Computed values

Compound; Functional; Remark; Result
bilayer with CaI2 on top of ZrS2; r2SCAN+rVV10; -; "interlayer binding energy per unit area 9.99 meV/Å^2; interlayer distance d 3.57 Å; interfacial dipole -0.0892 eV"
bilayer with Mo0.5W0.5Te2 on top of MoSe2; r2SCAN+rVV10; -; "interlayer binding energy per unit area 17.4 meV/Å^2; interlayer distance d 3.70 Å; interfacial dipole -0.0958 eV"
bilayer with YOBr on top of SbI3; r2SCAN+rVV10; -; "interlayer binding energy per unit area 9.40 meV/Å^2; interlayer distance d 3.67 Å; interfacial dipole -0.0328 eV"
bilayer with SnSe2 on top of MoSi2N4; r2SCAN+rVV10; -; "interlayer binding energy per unit area 15.9 meV/Å^2; interlayer distance d 3.43 Å; interfacial dipole 0.121 eV"
bilayer with WSe2 on top of BiTeCl; r2SCAN+rVV10; unreliable, as it has next to no gap; "interlayer binding energy per unit area 12.4 meV/Å^2; interlayer distance d 3.40 Å"
bilayer with PbO on top of MoSe2; r2SCAN+rVV10; -; "interlayer binding energy per unit area 13.7 meV/Å^2; interlayer distance d 3.64 Å; interfacial dipole -0.225 eV"
bilayer with Bi2Te3 on top of PtSTe; r2SCAN+rVV10; unreliable, as it has next to no gap; "interlayer binding energy per unit area 14.5 meV/Å^2; interlayer distance d 3.75 Å; interfacial dipole 0.104 eV"
bilayer with HfNCl on top of CdI2; r2SCAN+rVV10; -; "interlayer binding energy per unit area 10.8 meV/Å^2; interlayer distance d 3.58 Å; interfacial dipole -0.0367 eV"
bilayer with Mo0.5W0.5S2 on top of WSe2; r2SCAN+rVV10; -; "interlayer binding energy per unit area 17.7 meV/Å^2; interlayer distance d 3.50 Å; interfacial dipole 0.0390 eV"
Mo0.5W0.5Se2 on MoSeS; r2SCAN+rVV10; -; "interlayer binding energy per unit area 17.5 meV/Å^2; interlayer distance d 3.46 Å; interfacial dipole -0.0626 eV"
bilayer with GaS on top of BiI3; r2SCAN+rVV10; -; "interlayer binding energy per unit area 10.3 meV/Å^2; interlayer distance d 3.62 Å; interfacial dipole 0.00623 eV"
bilayer with GaSe on top of HfSe2; r2SCAN+rVV10; -; "interlayer binding energy per unit area 13.0 meV/Å^2; interlayer distance d 3.51 Å; interfacial dipole -0.0715 eV"